Computed values

Compound, Symmetry, Theory, Remark, Mixing energy relative to Zr3CP and Hf3CP in the Cmcm structure [meV atom⁻¹]
Hf3Zr3C2P2, "Cm, monoclinic", HSEsol, doubtful: it includes the strain energy of another functional's geometry, -0.735